amorphous SiO2 with 4.1 OH per nm², band of the antisymmetric C-H stretch of CH2 bonded to two C (2 modes per cell) at the reacting site after the step O-H* + SiMe3(NC4H8) → O-SiMe2(NC4H8)* + CH4, 1.5 nm² cell by rev-vdW-DF2 (remark: one small patch, and a learned potential made the glass; the product may have lower forms) => mean length of the stretching bonds 1.101 Å
β-Si<sub>3</sub>N<sub>4</sub>(0001) surface terminated with 6.0 NH<sub>2</sub> and 6.0 NH per nm², band of the antisymmetric N-H stretch of weakly hydrogen-bonded NH2 bonded to Hf and Si (the lower in wavenumber of 2 such; one mode per cell) at the reacting site after the step N-H* + N-HfCl3* → (N)2HfCl2* + HCl (earlier: HfCl4 binds at N-H and loses Cl as HCl), 1.5 nm² surface cell by PBEsol (remark: another conformer than in r2SCAN+rVV10; the product may have lower forms) => mean length of the stretching bonds 1.034 Å